Computed values

With HSE06 on r2SCAN geometries, we obtain for an In atom (neighbours O at 2.14, 2.17, 2.17, 2.22 and 2.38 Å; H at 1.89 Å; nearest metal Ga at 3.13 Å; 1.89 Å from the defect) at interstitial H (charge -1; as H on metal; nearest metals In at 1.9 Å, In at 2.3 Å, Ga at 3.0 Å, Ga at 3.1 Å and In at 3.2 Å) in amorphous In-Ga-O with In:Ga = 2:1 (remark: such values missed their lab check, which had only other elements; a learned potential made the glass; usually not the lowest form at this charge) a ¹¹⁵In nuclear quadrupole coupling constant (C_Q) of 191 MHz and an asymmetry η_Q of the quadrupole coupling tensor of 0.75.
Calculations on an In atom (bonded to 5 O; 3.87 Å from the defect) at two interstitial H from a split H2 (charge 0; as one H on metal and a hydroxyl; the metals nearest to either H are Zn at 1.6 Å, Zn at 1.7 Å, In at 2.6 Å, Zn at 2.6 Å and In at 2.6 Å) in amorphous In-Zn-O with In:Zn = 2:1 with DFT (r2SCAN) (remark: such values missed their lab check, which had only other elements; a learned potential made the glass) yield a ¹¹⁵In nuclear quadrupole coupling constant (C_Q) of -205 MHz and an asymmetry η_Q of the quadrupole coupling tensor of 0.40.
With HSE06 on r2SCAN geometries, we obtain for an In atom (bonded to 6 O at 2.05 to 2.28 Å) in amorphous In-Zn oxide (In:Zn = 5:1) (defect-free, quenched sample 6) (remark: such values missed their lab check, which had only other elements; a learned potential made the glass) a ¹¹⁵In nuclear quadrupole coupling constant (C_Q) of 196 MHz.
With DFT (r2SCAN), we obtain for an In atom (bonded to 6 O; 3.38 Å from the defect) at an O vacancy holding one H (charge -1; as H on metal; the missing O was bonded to 4 In; nearest metals In at 2.0 Å, In at 2.4 Å, Zn at 2.6 Å, In at 2.8 Å and In at 2.8 Å) in a-InGaZnO (In:Ga:Zn = 10:1:1) (remark: such values missed their lab check, which had only other elements; a learned potential made the glass; it may ionize in a larger cell; metals trap two of the electrons, and in HSE06 such forms are almost never as stable as charge +1; includes a lasting rearrangement of the glass) a ¹¹⁵In nuclear quadrupole coupling constant (C_Q) of -253 MHz and an asymmetry η_Q of the quadrupole coupling tensor of 0.67.
With DFT (r2SCAN), we obtain for an In atom (bonded to 6 O; to 5 O without the defect; 3.59 Å from the defect) at an O vacancy holding one H (charge +1; as H on metal; the missing O was bonded to 4 In; nearest metals In at 1.9 Å, In at 2.3 Å, In at 2.6 Å, In at 2.8 Å and In at 3.3 Å) in amorphous In-Ga-O with In:Ga = 3:1 (remark: such values missed their lab check, which had only other elements; a learned potential made the glass) a ¹¹⁵In nuclear quadrupole coupling constant (C_Q) of 237 MHz and an asymmetry η_Q of the quadrupole coupling tensor of 0.36.
With DFT (r2SCAN), we obtain for an In atom (bonded to 6 O at 2.11 to 2.34 Å) in amorphous In-Ga-Zn oxide (In:Ga:Zn = 5:1:3) (defect-free, quenched sample 5) (remark: such values missed their lab check, which had only other elements; a learned potential made the glass) a ¹¹⁵In nuclear quadrupole coupling constant (C_Q) of -114 MHz and an asymmetry η_Q of the quadrupole coupling tensor of 0.30.
Calculations on an In atom (neighbours O at 2.07, 2.13, 2.17, 2.18, 2.33 and 2.45 Å; nearest metal Ga at 3.00 Å; 3.94 Å from the defect) at interstitial H (charge +1; as a hydroxyl; nearest metals Ga at 2.3 Å, Ga at 2.6 Å, In at 2.7 Å, Zn at 3.2 Å and In at 3.2 Å) in amorphous In-Ga-Zn oxide (In:Ga:Zn = 4:1:1) with LAK on r2SCAN geometries (remark: such values missed their lab check, which had only other elements; a learned potential made the glass; the sign means little, as η is near 1) yield a ¹¹⁵In nuclear quadrupole coupling constant (C_Q) of 236 MHz and an asymmetry η_Q of the quadrupole coupling tensor of 0.99.
Calculations on an In atom (bonded to 7 O; to 6 O without the defect; 3.84 Å from the defect) at an O vacancy (charge +2; the missing O was bonded to 3 In and 1 Ga; nearest metals In at 2.0 Å, In at 2.1 Å, Ga at 2.3 Å, In at 2.5 Å and Ga at 3.3 Å) in amorphous In-Ga oxide (In:Ga = 1:1) with DFT (r2SCAN) (remark: such values missed their lab check, which had only other elements; a learned potential made the glass) yield a ¹¹⁵In nuclear quadrupole coupling constant (C_Q) of -190 MHz and an asymmetry η_Q of the quadrupole coupling tensor of 0.29.
Calculations on an In atom (bonded to 5 O; 3.19 Å from the defect) at an O vacancy (charge +2; the missing O was bonded to 2 In, 1 Ga and 1 Zn; nearest metals In at 2.1 Å, Ga at 2.2 Å, In at 2.3 Å, Zn at 2.6 Å and In at 3.2 Å) in a-InGaZnO (In:Ga:Zn = 2:3:1) with DFT (r2SCAN) (remark: such values missed their lab check, which had only other elements; a learned potential made the glass) yield a ¹¹⁵In nuclear quadrupole coupling constant (C_Q) of 243 MHz and an asymmetry η_Q of the quadrupole coupling tensor of 0.44.
With DFT (r2SCAN), we obtain for an In atom (bonded to 6 O at 2.08 to 2.57 Å) in amorphous In-Ga-O with In:Ga = 1:5 (defect-free, quenched sample 3) (remark: such values missed their lab check, which had only other elements; a learned potential made the glass) a ¹¹⁵In nuclear quadrupole coupling constant (C_Q) of -186 MHz and an asymmetry η_Q of the quadrupole coupling tensor of 0.61.
With LAK on r2SCAN geometries, we obtain for an In atom (bonded to 6 O; 3.69 Å from the defect) at interstitial H (charge -1; as a hydroxyl; nearest metals In at 2.7 Å, In at 2.8 Å, In at 2.9 Å, In at 3.2 Å and In at 3.7 Å) in amorphous In2O3 (remark: such values missed their lab check, which had only other elements; a learned potential made the glass; metals trap two of the electrons, and in HSE06 such forms are almost never as stable as charge +1) a ¹¹⁵In nuclear quadrupole coupling constant (C_Q) of -137 MHz.
With DFT (r2SCAN), we obtain for an In atom (bonded to 6 O at 2.02 to 2.43 Å) in amorphous In-Ga oxide (In:Ga = 1:2) (defect-free, quenched sample 3) (remark: such values missed their lab check, which had only other elements; a learned potential made the glass) a ¹¹⁵In nuclear quadrupole coupling constant (C_Q) of -228 MHz and an asymmetry η_Q of the quadrupole coupling tensor of 0.62.
With LAK on r2SCAN geometries, we obtain for an In atom (bonded to 5 O; to 6 O without the defect; 3.97 Å from the defect) at an O vacancy holding one H (charge +1; as H on metal; the missing O was bonded to 1 In, 1 Ga and 2 Zn; nearest metals In at 2.0 Å, Zn at 2.1 Å, Zn at 2.3 Å, Ga at 2.5 Å and In at 3.6 Å) in a-InGaZnO (In:Ga:Zn = 3:2:1) (remark: such values missed their lab check, which had only other elements; a learned potential made the glass; includes a lasting rearrangement of the glass; the sign means little, as η is near 1) a ¹¹⁵In nuclear quadrupole coupling constant (C_Q) of 97 MHz.
With HSE06 on r2SCAN geometries, we obtain for an In atom (bonded to 7 O; to 6 O without the defect; 3.96 Å from the defect) at an O vacancy holding two H (charge 0; as two H on metals; the missing O was bonded to 2 Ga and 1 Zn; nearest metals Ga at 1.7 Å, Zn at 2.6 Å, Ga at 2.6 Å, Ga at 3.1 Å and Ga at 3.1 Å) in a-InGaZnO (In:Ga:Zn = 1:2:1) (remark: such values missed their lab check, which had only other elements; a learned potential made the glass; includes a lasting rearrangement of the glass) a ¹¹⁵In nuclear quadrupole coupling constant (C_Q) of -166 MHz.
With LAK on r2SCAN geometries, we obtain for an In atom (bonded to 4 O; to 6 O without the defect; 2.64 Å from the defect) at an O vacancy (charge +2; the missing O was bonded to 3 In and 1 Zn; nearest metals Zn at 2.1 Å, In at 2.2 Å, In at 2.4 Å, In at 2.6 Å and In at 3.5 Å) in a-InGaZnO (In:Ga:Zn = 2:1:3) (remark: such values missed their lab check, which had only other elements; a learned potential made the glass; includes a lasting rearrangement of the glass) a ¹¹⁵In nuclear quadrupole coupling constant (C_Q) of -125 MHz.
Calculations on an In atom (bonded to 5 O at 2.06 to 2.26 Å) in a-InGaZnO (In:Ga:Zn = 3:1:1) (defect-free, quenched sample 7) with HSE06 on r2SCAN geometries (remark: such values missed their lab check, which had only other elements; a learned potential made the glass; the sign means little, as η is near 1) yield a ¹¹⁵In nuclear quadrupole coupling constant (C_Q) of -128 MHz.